Formula & Space group & Method & Result \\
\hline
La$_3$Ru$_4$P$_4$ & Immm & r²SCAN & energy of formation -1.10 eV/atom \\
Cd$_2$V$_2$O$_7$ & P$\bar{1}$ & r²SCAN & computed least direct gap slope with log volume -1.24 eV; hydrostatic bulk modulus 109 GPa \\
EuCuSF & P4/nmm & r²SCAN & mean electron mass 0.33 m_e \\
RbLiThO$_3$ & Cmcm & r²SCAN & field gradient Vzz (Rb) 3.30 ×10²¹ V/m²; field gradient's asymmetry (Rb) 0.25; quadrupole coupling size (Rb) 10.7 MHz; highest NQR line (Rb) 5.39 MHz; field gradient Vzz (Li) -0.174 ×10²¹ V/m²; field gradient's asymmetry (Li) 0.50 \\
LaYNi2Al4 & Amm2 & r²SCAN & electrons per atom (filled shells, La 5d) 2.4; band centre from the Fermi level (filled shells, La 5d) -2.11 eV; electrons per atom (filled shells, La 4f) 0.2; band centre from the Fermi level (filled shells, La 4f) -1.60 eV; electrons per atom (filled shells, Y 4d) 2.0; band centre from the Fermi level (filled shells, Y 4d) -2.01 eV \\
ThOsSi$_3$ & I4mm & r²SCAN & resistivity times mean free path along worst axis 26.1 ×10⁻¹⁶ Ω m² \\
C$_{10}$H$_9$N$_3$O$_4$ & P$\bar{1}$ & r²SCAN+rVV10 & electrons per atom (filled shells, C 2p) 2.7; band centre from the valence band top (filled shells, C 2p) -4.74 eV; electrons per atom (filled shells, H 1s) 0.6; band centre from the valence band top (filled shells, H 1s) -5.96 eV; electrons per atom (filled shells, O 2p) 4.5; band centre from the valence band top (filled shells, O 2p) -3.28 eV \\
Ca$_3$MnI$_8$ & R$\bar{3}$m & r²SCAN+U+rVV10 & mean spins with what they induce (Mn) 5 μB \\